Q: What does r2SCAN meta-GGA give for tetragonal ordered Hf₀.₅Zr₀.₅O₂ [P4̄m2, No. 115]?
A: The density of states effective mass for electrons is 1.1 m_e, the effective conduction band density of states (300 K) is 2.9e+19 cm⁻³, the energy difference between the first and second conduction bands is 0.23 eV, the mh* is 1.9 m_e, the valence band DOS mass is 9.8 m_e and the VB effective density of states at 300 K is 7.7e+20 cm⁻³.

Q: What does r2SCAN meta-GGA give for Ti2TaAlC2 [P63/mmc]?
A: The principal component of the electric field gradient at the carbon site is 0.38 ×10²¹ V/m² and the asymmetry parameter η of the C EFG tensor is 0.00.

Task: estimate the r2SCAN meta-GGA result for monoclinic Al₂Mg₂Zn₃ [C2/m, No. 12].
Answer: average volume per atom 16.7 Å³ per atom

Q: What does r2SCAN meta-GGA give for monoclinic ILiO₆Sr₂ [C2/m, No. 12]?
A: The average volume per atom is 12.4 Å³ per atom.